Computed values

intermetallic Mg₃Ru₂PtSn₃ (101̄0) (P6̄2m, No. 189), t_film = 19.4 Å by r2SCAN meta-GGA (remark: doubtful) => electronic density of states near the Fermi level (within about 0.2 eV) 0.448 states/eV per atom
intermetallic TaCu₂Al (P4/mmm, No. 123) by optB88-vdW => electronic density of states near the Fermi level (within about 0.2 eV) 0.489 states/eV per atom, Fermi-surface average of vF 5.890 10⁵ m/s
LaYRuCu (F-43m), (110) surface, 4.9 Å film by HSE06 hybrid DFT => electronic density of states near the Fermi level (within about 0.2 eV) 0.529 states/eV per atom
intermetallic ZrCu₂In (110) (Fm3̄m, No. 225), t_film = 6.7 Å by r2SCAN+SOC => electronic density of states near the Fermi level (within about 0.2 eV) 0.621 states/eV per atom